First-principles data

transition-state theory with Eckart tunneling on r²SCAN-D4//ωB97X-D3(BJ) gives the gas-phase abstraction Ga(C2H5)3 + H → Ga(CH3CH)(C2H5)2 + H2 a log10 of the bimolecular rate constant in cm³/(molecule·s) at 100 °C (high-pressure limit) of -9.4, a log10 of the bimolecular rate constant in cm³/(molecule·s) at 200 °C (high-pressure limit) of -9.5, a log10 of the bimolecular rate constant in cm³/(molecule·s) at 300 °C (high-pressure limit) of -9.6 and a log10 of the bimolecular rate constant in cm³/(molecule·s) at 400 °C (high-pressure limit) of -9.6. transition-state theory with Eckart tunneling on PBE0-D3(BJ)//ωB97X-D3(BJ) gives the gas-phase reaction Si(CH3)3(NHSi(CH3)3) + SiF(OH)(OSiH3)2 → Si(CH3)3(OSiF(OSiH3)2) + Si(CH3)3(NH2) (second reactant: a molecular model of a silanol beside a fluoride; surface modeled: silica) (remark: not checked against measurements) a log10 of the bimolecular rate constant in cm³/(molecule·s) at 100 °C (high-pressure limit) of -25.6, a log10 of the bimolecular rate constant in cm³/(molecule·s) at 200 °C (high-pressure limit) of -24.1, a log10 of the bimolecular rate constant in cm³/(molecule·s) at 300 °C (high-pressure limit) of -23.1 and a log10 of the bimolecular rate constant in cm³/(molecule·s) at 400 °C (high-pressure limit) of -22.4. transition-state theory with Eckart tunneling on PBE0-D3(BJ)//ωB97X-D3(BJ) predicts that the gas-phase reaction MoO2Br2 + HOSiH2OSiH2OH → MoO(OSiH2OSiH2OH)(OH)Br2 (path: proton relay through the neighboring OH; second reactant: a molecular model of a pair of neighbouring silanols; surface modeled: silica) (remark: not checked against measurements; the direct proton transfer may be lower) has a log10 of the bimolecular rate constant in cm³/(molecule·s) at 100 °C (high-pressure limit) of -22.1, a log10 of the bimolecular rate constant in cm³/(molecule·s) at 200 °C (high-pressure limit) of -21.1, a log10 of the bimolecular rate constant in cm³/(molecule·s) at 300 °C (high-pressure limit) of -20.4 and a log10 of the bimolecular rate constant in cm³/(molecule·s) at 400 °C (high-pressure limit) of -19.9. transition-state theory with Eckart tunneling on PW6B95-D3(BJ)//ωB97X-D3(BJ) predicts that the gas-phase reaction Hf(N(CH3)2)4 + SiH3NHSiH3 → Hf(N(SiH3)2)(N(CH3)2)3 + HN(CH3)2 (second reactant: a molecular model of an imide bridge; surface modeled: silicon nitride) (remark: not checked against measurements; overstated, as the saddle lies below the reactants) has a log10 of the bimolecular rate constant in cm³/(molecule·s) at 100 °C (high-pressure limit) of -15.9, a log10 of the bimolecular rate constant in cm³/(molecule·s) at 200 °C (high-pressure limit) of -16.0, a log10 of the bimolecular rate constant in cm³/(molecule·s) at 300 °C (high-pressure limit) of -16.0 and a log10 of the bimolecular rate constant in cm³/(molecule·s) at 400 °C (high-pressure limit) of -15.9. transition-state theory with Eckart tunneling on ωB97M-V//ωB97X-D3(BJ) predicts that oxygen atom transfer between VOCl₃ and CO to give VCl₃ and CO₂ in the gas phase (remark: this method missed its lab check on rates; spin-contaminated; part of the path wasn't followed, so the barrier may be higher; needs a change of spin, so may be far slower) has a log10 of the HPL rate coefficient (cm³ molecule⁻¹ s⁻¹) on the singlet PES at 100 °C of -33.7, a log10 of the HPL rate coefficient (cm³ molecule⁻¹ s⁻¹) on the singlet PES at 200 °C of -29.3, a log10 of the HPL rate coefficient (cm³ molecule⁻¹ s⁻¹) on the singlet PES at 300 °C of -26.3 and a log10 of the HPL rate coefficient (cm³ molecule⁻¹ s⁻¹) on the singlet PES at 400 °C of -24.2. transition-state theory with Eckart tunneling on r²SCAN-D4//ωB97X-D3(BJ) gives the gas-phase protolysis ScCp3 + HI → ScCp2I + CpH (remark: the same calculation in ωB97M-V missed its lab check on rates) a log10 of the bimolecular rate constant in cm³/(molecule·s) at 100 °C (high-pressure limit) of -13.3, a log10 of the bimolecular rate constant in cm³/(molecule·s) at 200 °C (high-pressure limit) of -13.3, a log10 of the bimolecular rate constant in cm³/(molecule·s) at 300 °C (high-pressure limit) of -13.3 and a log10 of the bimolecular rate constant in cm³/(molecule·s) at 400 °C (high-pressure limit) of -13.2. transition-state theory with Eckart tunneling on r²SCAN-D4//ωB97X-D3(BJ) predicts that the gas-phase oxidative addition of NH₃ to Pt(CH₂CHCH₂)₂ to form PtH(CH₂CHCH₂)₂(NH₂) (remark: the same calculation in ωB97M-V missed its lab check on rates; may be far slower at low pressure) has a log10 of the bimolecular rate constant in cm³/(molecule·s) at 100 °C (high-pressure limit) of -34.6, a log10 of the bimolecular rate constant in cm³/(molecule·s) at 200 °C (high-pressure limit) of -29.9, a log10 of the bimolecular rate constant in cm³/(molecule·s) at 300 °C (high-pressure limit) of -26.8 and a log10 of the bimolecular rate constant in cm³/(molecule·s) at 400 °C (high-pressure limit) of -24.7. transition-state theory with Eckart tunneling on PBE0-D3(BJ)//ωB97X-D3(BJ) predicts that the gas-phase protolysis Si(CH3)3(N(CH3)2) + N2H4 → Si(CH3)3(NHNH2) + HN(CH3)2 (remark: the same calculation in ωB97M-V missed its lab check on rates) has a log10 of the bimolecular rate constant in cm³/(molecule·s) at 100 °C (high-pressure limit) of -32.0, a log10 of the bimolecular rate constant in cm³/(molecule·s) at 200 °C (high-pressure limit) of -28.5, a log10 of the bimolecular rate constant in cm³/(molecule·s) at 300 °C (high-pressure limit) of -26.2 and a log10 of the bimolecular rate constant in cm³/(molecule·s) at 400 °C (high-pressure limit) of -24.5. transition-state theory with Eckart tunneling on CCSD(T)//ωB97X-D3(BJ) predicts that the formation of PtCl(CO)₂ and CH₃Cl from PtCl₂(CO)₂ and CH₃ via gas-phase abstraction (remark: not checked against measurements; strong spin-orbit coupling is left out; its basis overbinds saddles with such heavy atoms, so the barrier is probably too low) has a log10 of the bimolecular rate constant in cm³/(molecule·s) at 100 °C (high-pressure limit) of -20.7, a log10 of the bimolecular rate constant in cm³/(molecule·s) at 200 °C (high-pressure limit) of -18.9, a log10 of the bimolecular rate constant in cm³/(molecule·s) at 300 °C (high-pressure limit) of -17.7 and a log10 of the bimolecular rate constant in cm³/(molecule·s) at 400 °C (high-pressure limit) of -16.8. transition-state theory with Eckart tunneling on ωB97M-V//ωB97X-D3(BJ) predicts that the gas-phase protolysis Ir(EtCp)(cod) + HI → Ir(cod)I + EtCpH (EtCpH: 1-ethylcyclopentadiene, cod: 1,5-cyclooctadiene) (remark: this method missed its lab check on rates) has a log10 of the bimolecular rate constant in cm³/(molecule·s) at 100 °C (high-pressure limit) of -23.9, a log10 of the bimolecular rate constant in cm³/(molecule·s) at 200 °C (high-pressure limit) of -21.8, a log10 of the bimolecular rate constant in cm³/(molecule·s) at 300 °C (high-pressure limit) of -20.4 and a log10 of the bimolecular rate constant in cm³/(molecule·s) at 400 °C (high-pressure limit) of -19.5. transition-state theory with Eckart tunneling on ωB97M-V//ωB97X-D3(BJ) gives the gas-phase reaction Zr(N(CH3)2)4 + SiH(NH2)3 → ZrH(N(CH3)2)3 + Si(NH2)3(N(CH3)2) (second reactant: a molecular model of a hydride on nitride; surface modeled: silicon nitride) (remark: not checked against measurements; another of the model's groups binds in the highest saddle, which may lie too low; overstated, as the saddle lies below the reactants) a log10 of the bimolecular rate constant in cm³/(molecule·s) at 100 °C (high-pressure limit) of -13.1, a log10 of the bimolecular rate constant in cm³/(molecule·s) at 200 °C (high-pressure limit) of -13.6, a log10 of the bimolecular rate constant in cm³/(molecule·s) at 300 °C (high-pressure limit) of -14.2 and a log10 of the bimolecular rate constant in cm³/(molecule·s) at 400 °C (high-pressure limit) of -14.6. transition-state theory with Eckart tunneling on r²SCAN-D4//ωB97X-D3(BJ) gives the gas-phase reaction Si(CH3)3(N(CH3)2) + SiH3NHSiH3 → Si(CH3)3(N(SiH3)2) + HN(CH3)2 (second reactant: a molecular model of an imide bridge; surface modeled: silicon nitride) (remark: not checked against measurements) a log10 of the bimolecular rate constant in cm³/(molecule·s) at 100 °C (high-pressure limit) of -31.8, a log10 of the bimolecular rate constant in cm³/(molecule·s) at 200 °C (high-pressure limit) of -28.6, a log10 of the bimolecular rate constant in cm³/(molecule·s) at 300 °C (high-pressure limit) of -26.6 and a log10 of the bimolecular rate constant in cm³/(molecule·s) at 400 °C (high-pressure limit) of -25.1. transition-state theory with Eckart tunneling on CCSD(T)//ωB97X-D3(BJ) gives the addition channel of the gas-phase MoO₂F₂ + SiH₂Cl₂ reaction leading to MoO(SiH₂ClO)ClF₂ (remark: not checked against measurements; may be far slower at low pressure; its basis overbinds saddles with such heavy atoms, so the barrier is probably too low) a log10 of the bimolecular rate constant in cm³/(molecule·s) at 100 °C (high-pressure limit) of -24.3, a log10 of the bimolecular rate constant in cm³/(molecule·s) at 200 °C (high-pressure limit) of -22.4, a log10 of the bimolecular rate constant in cm³/(molecule·s) at 300 °C (high-pressure limit) of -21.1 and a log10 of the bimolecular rate constant in cm³/(molecule·s) at 400 °C (high-pressure limit) of -20.2. transition-state theory with Eckart tunneling on r²SCAN-D4//ωB97X-D3(BJ) gives the gas-phase ligand exchange MoOF4 + AlH3 → MoH(O)F3 + AlH2F (remark: not checked against measurements; in ωB97M-V at 300 °C it's limited by collisions, so only an upper bound; overstated, as the saddle lies below the reactants; the pair may be trapped as a complex) a log10 of the bimolecular rate constant in cm³/(molecule·s) at 100 °C (high-pressure limit) of -9.4, a log10 of the bimolecular rate constant in cm³/(molecule·s) at 200 °C (high-pressure limit) of -9.3, a log10 of the bimolecular rate constant in cm³/(molecule·s) at 300 °C (high-pressure limit) of -9.3 and a log10 of the bimolecular rate constant in cm³/(molecule·s) at 400 °C (high-pressure limit) of -9.2. transition-state theory with Eckart tunneling on r²SCAN-D4//ωB97X-D3(BJ) predicts that the gas-phase ligand-exchange reaction RhCl(PF₃)₂ + Al(CH₃)₃ → Rh(CH₃)(PF₃)₂ + Al(CH₃)₂Cl (remark: not checked against measurements; in ωB97M-V at 300 °C it's limited by collisions, so only an upper bound; overstated, as the saddle lies below the reactants; the pair may be trapped as a complex) has a log10 of the bimolecular rate constant in cm³/(molecule·s) at 100 °C (high-pressure limit) of -9.5, a log10 of the bimolecular rate constant in cm³/(molecule·s) at 200 °C (high-pressure limit) of -9.5, a log10 of the bimolecular rate constant in cm³/(molecule·s) at 300 °C (high-pressure limit) of -9.4 and a log10 of the bimolecular rate constant in cm³/(molecule·s) at 400 °C (high-pressure limit) of -9.4. transition-state theory with Eckart tunneling on PW6B95-D3(BJ)//ωB97X-D3(BJ) predicts that gas-phase CH₄ oxidative addition at the rhodium center of [Rh(acac)(CO)] affording [RhH(acac)(CH₃)(CO)] (acac: acetylacetonate) (remark: the same calculation in ωB97M-V missed its lab check on rates; overstated, as the saddle lies below the reactants; may be far slower at low pressure) has a log10 of the bimolecular rate constant in cm³/(molecule·s) at 100 °C (high-pressure limit) of -12.1, a log10 of the bimolecular rate constant in cm³/(molecule·s) at 200 °C (high-pressure limit) of -12.3, a log10 of the bimolecular rate constant in cm³/(molecule·s) at 300 °C (high-pressure limit) of -12.4 and a log10 of the bimolecular rate constant in cm³/(molecule·s) at 400 °C (high-pressure limit) of -12.4. transition-state theory with Eckart tunneling on ωB97M-V//ωB97X-D3(BJ) gives the gas-phase protolysis Pt(acac)2 + HCl → Pt(acac)Cl + Hacac (Hacac: acetylacetone (enol), acac: acetylacetonate) (remark: this method missed its lab check on rates) a log10 of the bimolecular rate constant in cm³/(molecule·s) at 100 °C (high-pressure limit) of -28.0, a log10 of the bimolecular rate constant in cm³/(molecule·s) at 200 °C (high-pressure limit) of -24.8, a log10 of the bimolecular rate constant in cm³/(molecule·s) at 300 °C (high-pressure limit) of -22.7 and a log10 of the bimolecular rate constant in cm³/(molecule·s) at 400 °C (high-pressure limit) of -21.2. transition-state theory with Eckart tunneling on PBE0-D3(BJ)//ωB97X-D3(BJ) predicts that the gas-phase reaction WF6 + HOSiH2OSiH2OH → W(OSiH2OSiH2OH)F5 + HF (second reactant: a molecular model of a pair of neighbouring silanols; surface modeled: silica) (remark: not checked against measurements; a proton relay through the neighboring OH wasn't searched, and can be far lower) has a log10 of the bimolecular rate constant in cm³/(molecule·s) at 100 °C (high-pressure limit) of -22.7, a log10 of the bimolecular rate constant in cm³/(molecule·s) at 200 °C (high-pressure limit) of -21.2, a log10 of the bimolecular rate constant in cm³/(molecule·s) at 300 °C (high-pressure limit) of -20.2 and a log10 of the bimolecular rate constant in cm³/(molecule·s) at 400 °C (high-pressure limit) of -19.5. transition-state theory with Eckart tunneling on ωB97M-V//ωB97X-D3(BJ) predicts that the gas-phase reaction Hf(CH3O)(MeCp)2(CH3) + cyclo[NHSiH2NHSiH2] → Hf(NHSiH2NHSiH2CH3)(CH3O)(MeCp)2 (second reactant: a molecular model of a silazane ring of two Si; surface modeled: silicon nitride) (remark: not checked against measurements; a structure keeps a stray imaginary mode) has a log10 of the bimolecular rate constant in cm³/(molecule·s) at 100 °C (high-pressure limit) of -26.2, a log10 of the bimolecular rate constant in cm³/(molecule·s) at 200 °C (high-pressure limit) of -24.3, a log10 of the bimolecular rate constant in cm³/(molecule·s) at 300 °C (high-pressure limit) of -22.9 and a log10 of the bimolecular rate constant in cm³/(molecule·s) at 400 °C (high-pressure limit) of -22.0. transition-state theory with Eckart tunneling on PBE0-D3(BJ)//ωB97X-D3(BJ) gives the gas-phase ligand exchange Ru(MeCp)2 + AlH3 → RuH(MeCp) + AlH2(MeCp) (remark: not checked against measurements; in ωB97M-V at 300 °C it's limited by the products' separation, so only an upper bound) a log10 of the bimolecular rate constant in cm³/(molecule·s) at 100 °C (high-pressure limit) of -43.2, a log10 of the bimolecular rate constant in cm³/(molecule·s) at 200 °C (high-pressure limit) of -35.1, a log10 of the bimolecular rate constant in cm³/(molecule·s) at 300 °C (high-pressure limit) of -29.9 and a log10 of the bimolecular rate constant in cm³/(molecule·s) at 400 °C (high-pressure limit) of -26.2. transition-state theory with Eckart tunneling on ωB97M-V//ωB97X-D3(BJ) predicts that the gas-phase reaction MoO2Br2 + cyclo[OSiH2OSiH2OSiH2] → MoO2(OSiH2OSiH2OSiH2Br)Br (second reactant: a molecular model of a siloxane ring of three Si; surface modeled: silica) (remark: not checked against measurements) has a log10 of the bimolecular rate constant in cm³/(molecule·s) at 100 °C (high-pressure limit) of -27.6, a log10 of the bimolecular rate constant in cm³/(molecule·s) at 200 °C (high-pressure limit) of -25.0, a log10 of the bimolecular rate constant in cm³/(molecule·s) at 300 °C (high-pressure limit) of -23.2 and a log10 of the bimolecular rate constant in cm³/(molecule·s) at 400 °C (high-pressure limit) of -22.0. transition-state theory with Eckart tunneling on CCSD(T)//ωB97X-D3(BJ) (ωB97X-V for some structures) predicts that the gas-phase ligand-exchange reaction WF₆ + BH₃ → WHF₅ + BH₂F (remark: not checked against measurements; its basis overbinds saddles with such heavy atoms, so the barrier is probably too low) has a log10 of the bimolecular rate constant in cm³/(molecule·s) at 100 °C (high-pressure limit) of -17.1, a log10 of the bimolecular rate constant in cm³/(molecule·s) at 200 °C (high-pressure limit) of -16.1, a log10 of the bimolecular rate constant in cm³/(molecule·s) at 300 °C (high-pressure limit) of -15.5 and a log10 of the bimolecular rate constant in cm³/(molecule·s) at 400 °C (high-pressure limit) of -15.0. transition-state theory with Eckart tunneling on ωB97M-V//ωB97X-D3(BJ) predicts that oxygen atom transfer between RhCl₃ and N₂O to give RhOCl₃ and N₂ in the gas phase (remark: this method missed its lab check on rates; a ground state's spin is unsure) has a log10 of the bimolecular rate constant in cm³/(molecule·s) at 100 °C (high-pressure limit) of -27.7, a log10 of the bimolecular rate constant in cm³/(molecule·s) at 200 °C (high-pressure limit) of -24.5, a log10 of the bimolecular rate constant in cm³/(molecule·s) at 300 °C (high-pressure limit) of -22.4 and a log10 of the bimolecular rate constant in cm³/(molecule·s) at 400 °C (high-pressure limit) of -20.9. transition-state theory with Eckart tunneling on r²SCAN-D4//ωB97X-D3(BJ) gives the gas-phase reaction Hf(CH3O)3Cp + C6H5OH → Hf(OC6H5)(CH3O)3 + CpH (second reactant: a molecular model of a phenolic hydroxyl; surface modeled: an oxidised carbon mask, or a resist) (remark: not checked against measurements; part of the path wasn't followed, so the barrier may be higher) a log10 of the bimolecular rate constant in cm³/(molecule·s) at 100 °C (high-pressure limit) of -20.7, a log10 of the bimolecular rate constant in cm³/(molecule·s) at 200 °C (high-pressure limit) of -19.8, a log10 of the bimolecular rate constant in cm³/(molecule·s) at 300 °C (high-pressure limit) of -19.2 and a log10 of the bimolecular rate constant in cm³/(molecule·s) at 400 °C (high-pressure limit) of -18.7.